When Cu at an interstitial site complexed with C replacing O in baddeleyite-type hafnium dioxide (charge 0, spin 1/2, on the O site with 4 Hf at a mean 2.20 Å, about C1 symmetry, nucleus: O with 1 Cu at 1.98 Å and 3 Hf at 2.11 to 2.20 Å, 3.04 Å from the atom with the most spin) is calculated with DFT-HSE06, the smallest-magnitude principal value of the ¹⁷O hyperfine tensor is -1.12 MHz, the ¹⁷O principal hyperfine coupling constant (middle by magnitude) is -1.41 MHz, the ¹⁷O principal hyperfine coupling constant (largest in magnitude) is -11.8 MHz and the A_iso^core(¹⁷O) is 2.85 MHz.
When interstitial Rh in alpha-Al2O3 (space group R-3c) (charge +1, spin 1, about S6 symmetry, nucleus: O with 4 Al at 1.88 to 2.09 Å and 1 Rh at 2.15 Å, 2.15 Å from the atom with the most spin, mean of 6 alike) is calculated with DFT-HSE06, the smallest-magnitude principal value of the ¹⁷O hyperfine tensor is -25.8 MHz, the ¹⁷O principal hyperfine coupling constant (middle by magnitude) is -25.9 MHz, the ¹⁷O principal hyperfine coupling constant (largest in magnitude) is -48.9 MHz and the A_iso^core(¹⁷O) is 5.36 MHz.
We ran DFT-HSE06 on Mg replacing Zr complexed with Cl replacing O in monoclinic zirconium oxide (space group P2₁/c, no. 14) (charge 0, spin 1/2, on the O site with 3 Zr at a mean 2.09 Å, about C1 symmetry, nucleus: O with 2 Zr at 2.14 to 2.15 Å and 1 Mg at 2.33 Å, with the most spin) (remark: this charge is never the stable one) and found that its smallest-magnitude principal value of the ¹⁷O hyperfine tensor is 72.1 MHz, its ¹⁷O principal hyperfine coupling constant (middle by magnitude) is 72.6 MHz, its ¹⁷O principal hyperfine coupling constant (largest in magnitude) is -284 MHz and its A_iso^core(¹⁷O) is 102 MHz.
We ran DFT-HSE06 on Cu at an interstitial site complexed with Ga replacing Si in α-quartz silicon dioxide (charge -1, spin 1/2, about C1 symmetry, nucleus: O with 2 Si at 1.60 to 1.64 Å, 3.24 Å from the atom with the most spin) (remark: this charge is never the stable one) and found that its smallest-magnitude principal value of the ¹⁷O hyperfine tensor is -21.1 MHz, its ¹⁷O principal hyperfine coupling constant (middle by magnitude) is -21.3 MHz, its ¹⁷O principal hyperfine coupling constant (largest in magnitude) is -36.5 MHz and its A_iso^core(¹⁷O) is 3.56 MHz.